1. amorphous indium gallium zinc oxide with an atomic ratio of In:Ga:Zn = 1:1:4, O atom (bonded to 1 In and 3 Zn; 3.79 Å from the defect) at interstitial H (charge -1; as H on metal; nearest metals Ga at 1.5 Å, Ga at 2.3 Å, Zn at 2.5 Å, Zn at 3.0 Å and Ga at 3.1 Å): HSE06 on r2SCAN geometries (remark: such values missed their lab check; a learned potential made the glass; usually not the lowest form at this charge) ¹⁷O quadrupolar coupling constant C_Q 1.79 MHz
2. SiCl adsorbed on Si-terminated tetragonal MoSi2(112), lateral cell area: 1.24 nm²: rev-vdW-DF2 work function of the adsorbate-covered surface at 0.8 per nm² 4.76 eV, mean Bader charge per adsorbate at 0.8 per nm² -0.15 e, work function of the adsorbate-covered surface at 9.7 per nm² 5.54 eV, mean Bader charge per adsorbate at 9.7 per nm² -0.03 e
3. amorphous indium gallium zinc oxide with an atomic ratio of In:Ga:Zn = 2:1:3, Ga atom (bonded to 4 O; to 5 O without the defect; 2.62 Å from the defect) at interstitial H (charge -1; as H on metal; nearest metals In at 1.7 Å, Ga at 2.6 Å, Zn at 2.7 Å, Ga at 2.8 Å and Zn at 3.1 Å): LAK on r2SCAN geometries (remark: such values missed their lab check; a learned potential made the glass; usually not the lowest form at this charge; includes a lasting rearrangement of the glass) ⁷¹Ga quadrupolar coupling constant C_Q 17.4 MHz
4. α-Ge, magnesium on a lattice site, global-minimum configuration found for each charge state: HSE06 double acceptor level (−1/−2) above Ev 0.19 eV, pressure coefficient of ε(-1/-2) − EV 7 meV/GPa, shift per unit pressure of the (-1/-2) trap depth measured from the conduction band edge, EC − ET 43 meV/GPa [experimental value: Ge (Fd-3m): defect level above the valence band = 35.85 meV (for Mg, neutral double acceptor, optical absorption and/or photoconductivity)]
5. InGaZnO4 in the amorphous phase, O atom (bonded to 2 In and 1 Ga; 3.06 Å from the defect) at an O vacancy holding two H (charge +2; as one H on metal and a hydroxyl; the missing O was bonded to 2 In, 1 Ga and 1 Zn; nearest metals In at 2.0 Å, Zn at 2.1 Å, Ga at 2.3 Å, In at 2.8 Å and Zn at 3.2 Å): r2SCAN (remark: such values missed their lab check; a learned potential made the glass) ¹⁷O quadrupolar coupling constant C_Q 4.14 MHz, quadrupole asymmetry parameter η 0.44
6. H-doped In2O3 (Ia-3, 4.17% of O sites substituted, 1.9×10²¹ cm⁻³), periodically repeated neutral dopants, lattice constants fixed at the undoped r2SCAN values, no SOC: TASK on r2SCAN geometries (remark: the same calculation in HSE06 missed its lab check) increase in the optical gap ΔEg,opt (undoped host, rigid bands, equal electron density) 1.623 eV, Drude effective mass of the dopant-free host with as many conduction electrons, modelled with rigid bands 0.461 m_0, bare plasma energy for the same number of electrons in the rigid bands of the undoped host 2.39 eV
7. α-cristobalite SiO2(101) with 4.9 single silanols per nm², band of the Hf-O stretch of OH bonded to Hf (mixed with the bend of OH bonded to Hf; the 2nd highest in wavenumber of 3 such; one mode per cell) at the reacting site before the step Hf-O-H* + ZrCl4 → Hf-O-ZrCl3* + HCl (earlier: HfCl4 binds at O-H and loses Cl as HCl, then H2O replaces the grafted group's Cl with OH, releasing HCl (three times)), 1.6 nm² cell: PBEsol (remark: not checked against measurements; less sure, as it couples to atoms that were held) infrared intensity per cell for polarization perpendicular to the surface 1.4 km/mol
8. reaction Cu(iPr-amd)* → Cu(CH3CH(CH2)NC(CH3)NCH(CH3)CH3)* + H* on Al-terminated θ-CuAl2(001) precovered with 21.9 Cu per nm², 1.83 nm² cell, iPr-amd: N,N'-diisopropylacetamidinate: harmonic transition-state theory on optB88-vdW//rev-vdW-DF2 (remark: the same calculation in rev-vdW-DF2 missed its lab check on clean surfaces' barriers; the surface itself rearranges; the layer rearranges into a lower form than its reference; counts from the reactant's rearranged layer; the top may be too high, as its layer is in a higher form than the reactant's; the layer is metastable; may be too fast, as any rise to the separated fragments isn't counted) lg(k_fwd/s⁻¹) at 200 °C -1.0, lg(k_fwd/s⁻¹) at 300 °C 1.3, lg(k_fwd/s⁻¹) at 400 °C 3.0
9. reaction Ru(acac)3(g) + 3 HCHO(g) → Ru(s) + 27/4 C2H4(g) + 9/2 CO2(g), acac: acetylacetonate: optB88-vdW//rev-vdW-DF2 (remark: this method missed its lab check, putting depositions too far uphill) ΔEel for the reaction 0.85 eV, Gibbs free energy of reaction at 200 °C and 1 bar partial pressure of each gas -4.72 eV, Gibbs free energy of reaction at 300 °C and 1 bar partial pressure of each gas -5.80 eV, Gibbs free energy of reaction at 400 °C and 1 bar partial pressure of each gas -6.87 eV
10. Mo/N-terminated (001) surface of β-phase Mo2N with a layer of adsorbed F atoms, lateral cell area: 1.08 nm²: optB88-vdW//rev-vdW-DF2 (remark: not checked against measurements; the surface itself rearranges) mean formation energy per adsorbate at 16.7 per nm², against F2(g) -3.36 eV
11. bare Cu(111), methoxo(methyl)bis(methylcyclopentadienyl)hafnium adsorbed on a full inhibitor layer of acetic acid (bound by AcOH → C2H3O2* + ½ H2; 6.7 per nm²), 1.48 nm² cell: optB88-vdW//r2SCAN+rVV10 (remark: not checked against measurements) adsorption energy for molecular (undissociated) adsorption, negative if favourable -0.80 eV
12. antipolar orthorhombic (Pbca) ZrO2 with Ce on 6.25% of the cation sites, clamped to the polar phase's (001) plane at -3% biaxial strain, in its own lowest orientation, one quasi-random Zr30Ce2O64 cell: HSE06 on r2SCAN+rVV10 geometries (remark: not checked against measurements) HOMO energy relative to the polar Pca2_1 film, anion-aligned -0.19 eV, anion-aligned conduction band edge, with the polar Pca21 film's conduction band edge as zero -0.13 eV
13. gas-phase ion-pair formation e⁻ + InMe(vinyl) → InMe⁺ + C2H3⁻ + e⁻: B2GP-PLYP-D3(BJ)//ωB97X-D3(BJ) (remark: not checked against measurements) thermodynamic energy threshold E_thr at 0 K 8.14 eV
14. Au (space group Fm-3m), isolated [111] wire in vacuum, 0.56 nm in diameter,, 10 atoms per unit cell, T = 300 K, transport along the wire axis: PBEsol on rescaled r2SCAN geometries (remark: not checked against measurements; partly reconstructed from the ideal cut) conductance in the ballistic limit (Fermi energy shifted by -0.2 eV) 2.97 G₀, conductance in the ballistic limit (Fermi energy shifted by -0.1 eV) 2.99 G₀, conductance in the ballistic limit (Fermi energy shifted by +0.1 eV) 3.00 G₀, conductance in the ballistic limit (Fermi energy shifted by +0.2 eV) 2.88 G₀
15. octafluorocyclobutane adsorbed on Si0.5Ge0.5(100), with OH on each dimer's Si and H on its Ge, on alternate sides of the row, coverage 0.82 per nm², intact: HSE06-D3//r2SCAN+rVV10 (remark: not checked against measurements; one random arrangement of the alloy) binding energy to the surface (negative if bound) -0.32 eV
16. the gas-phase dissociative electron attachment e⁻ + Pt(PF3)3 → Pt(PF3)2⁻ + PF3: B2GP-PLYP-D3(BJ)//ωB97X-D3(BJ) (remark: not checked against measurements) thermodynamic energy threshold E_thr at 0 K 0.34 eV
17. Mo (space group Im-3m), Rh on Mo's site at the 1/2⟨111⟩ screw dislocation, Burgers vector 1/2⟨111⟩, line along ⟨111⟩, one defect per 8.1 Å of line: PBEsol dNN(Rh) in the bulk 2.74 Å, Löwdin charge of Rh in the bulk 0.17 e
18. intermediate in the aqueous cleavage of the Ge-S bond of Ge(OH)3-SGeH3 (a cluster model of sulfur-passivated germanium) by HF, 3 further explicit waters, etchant at 1 mol/L, associative path; at this point: adduct: ωB97M-V/SMD//B3LYP-D4 Ge-S WBO (bond to leaving group) 0.93, intrinsic atomic orbital (IAO) charge on the Ge center 1.53 e, leaving-sulfur IAO charge -0.48 e, Ge–F Wiberg index for the newly created bond 0.48
19. non-crystalline Ga-Zn oxide of metal composition Ga:Zn = 2:1, O atom (neighbours Ga at 1.82 Å (which has 4 O), Ga at 1.89 Å (3 O), Zn at 1.99 Å (4 O); 2.87 Å from the defect) at an O vacancy holding one H (charge 0; as H on metal; the missing O was bonded to 2 Ga and 1 Zn; nearest metals Ga at 1.8 Å, Ga at 2.1 Å, Zn at 2.4 Å, Ga at 3.6 Å and Ga at 3.6 Å): r2SCAN (remark: a learned potential made the glass; it may ionize in a larger cell; this form is never the stable one in HSE06) s contribution to the local spin moment in the PAW sphere 0.013 electrons, p contribution to the atom's net spin in its projector augmented-wave (PAW) sphere 0.035 electrons
20. V_O in a-In-Ga-O (In:Ga = 3:1): DD-PBE0 (remark: a learned potential made the glass; not checked against measurements) spread (σ) between samples of the long-range migration energy barrier from the most stable site, charge +2 0.23 eV
21. gas-phase dissociation PH(OMe) → P(OMe) + H: CCSD(T)//ωB97X-D3(BJ) (remark: not checked against measurements) BDE at 0 K 3.11 eV
22. Al–Sc co-doped polar o-phase HfO2 (Pca2_1) with Al on 3.12% and Sc on 3.12% of cation sites, compensated by vacancies on 1.56% of O sites, zero stress, single Hf30AlScO63 SQS cell, homogeneous polarization switching with polar and spacer layers interchanged: r2SCAN+rVV10 (remark: another path to the same state is lower) average volume per cation in the transition-state structure 35.06 Å^3, calculated band-gap energy (at the transition state) 4.25 eV
23. Ga2O3 in the amorphous phase, Ga atom (bonded to 5 O; 3.38 Å from the defect) at interstitial H (charge +1; as a hydroxyl; nearest metals Ga at 2.4 Å, Ga at 2.5 Å, Ga at 2.8 Å, Ga at 3.3 Å and Ga at 3.3 Å): HSE06 on r2SCAN geometries (remark: such values missed their lab check; a learned potential made the glass; includes a lasting rearrangement of the glass) ⁷¹Ga quadrupolar coupling constant C_Q -21.7 MHz
24. MgO (space group Fm-3m), recoiling O atom, bonded to 6 Mg, 184-atom cell at 0 K, kicked about 3° off [100], 3° from pointing at a bonded neighbour, on a line that passes 0.1 Å from the Mg atom 2.1 Å ahead, one trajectory after a recoil of 106 eV: r2SCAN molecular dynamics PE at 2.52 fs, referenced to the perfect lattice 14.59 eV, PE at 3.83 fs, referenced to the perfect lattice 53.36 eV, PE at 5.47 fs, referenced to the perfect lattice 54.60 eV, PE at 8.35 fs, referenced to the perfect lattice 26.28 eV, PE at 12.19 fs, referenced to the perfect lattice 27.43 eV, PE at 18.81 fs, referenced to the perfect lattice 31.94 eV
25. bare Mo(110) versus hydroxylated monoclinic ZrO2(-111), with 4.5 bridging OH per nm², initial uptake of MoCl5 after the inhibitor bis(dimethylamino)dimethylsilane (100 Pa; a full layer wherever it stays), at 10 Pa precursor: transition-state theory on r2SCAN+rVV10 (no better than guessing on published processes) (remark: this method missed its lab check on sticking probabilities; first steps on ideal surfaces, not a film's selectivity; this approach missed its lab check on selectivity; uptake on Mo(110) is rough) log10 uptake rate on Mo(110) minus log10 uptake rate on ZrO2 at 250 °C 32.7
26. the gas-phase dissociative ionization e⁻ + NiFCl → NiF⁺ + Cl + 2 e⁻: CCSD(T)//ωB97X-D3(BJ) (remark: not checked against measurements) thermodynamic energy threshold E_thr at 0 K 13.42 eV
27. gaseous Hf(OiPr), name: isopropoxohafnium: CCSD(T)//ωB97X-D3(BJ) (remark: not checked against measurements) ionisation energy (vertical) 6.16 eV, adiabatic ionization energy 5.92 eV
28. AuAl2 (space group Fm-3m), Cl migration by the interstitial mechanism, at the highest saddle for diffusion in three dimensions, Cl next to 3 Al and 2 Au, host Al displaced off the lattice sites: r2SCAN lower local-mode energy ħω_⊥ of chlorine transverse to the path (frozen host) 21 meV, higher vibrational energy ħω of Cl perpendicular to the migration path (host atoms fixed) 38 meV
29. Mg-substituted polar orthorhombic Hf0.5Zr0.5O2 with Mg on 3.12% of cation sites and 1.56% of the O sites vacant to compensate it, film orientation (111), biaxial strain 0%, alloy model: one Zr16Hf15MgO63 SQS, domain state: single, tensor axes: 1 = long axis, 3 = P direction from the fluorite reference: r2SCAN+rVV10 (remark: not checked against measurements) piezoelectric charge constant d33,f of a clamped film, perpendicular to the film plane -1.82 pm/V
30. N2H4 adsorbed on a bare TiN(100) slab, 0.86 intact molecules per nm²: RPBE (remark: the same calculation in r2SCAN+rVV10 missed its lab check; the program warned about an electronic state) binding energy to the surface (negative if bound) -0.44 eV
31. polar orthorhombic ZrO2 (space group Pca2_1) with 6.25% of the cations replaced by Ga and 3.12% of the anions replaced by F, zero stress, single Zr30Ga2O62F2 SQS, homogeneous polarization switching via Pbcm, O ions crossing the cation planes: PBEsol (remark: not checked against measurements) polarisation switching barrier 121.8 meV per formula unit, energy of the polarization-reversed state with respect to the starting state, for a fixed dopant arrangement 0.3 meV per formula unit, spontaneous polarization Ps (half the switched charge along c) 70.1 μC cm⁻²
32. C (space group Fd-3m), iron on a lattice site, μ_tot(q = +1) = 1 μB, μ_tot(q = 0) = 0 μB: DD-r2SCAN + one-dimensional multiphonon theory with HSE06 coupling (remark: other routes probably dominate; depends on where the coupling is taken; such values missed their lab check badly, and real capture can be far faster) direct multiphonon hole capture cross-section at 300 K, charge state 0 4.6e-22 cm²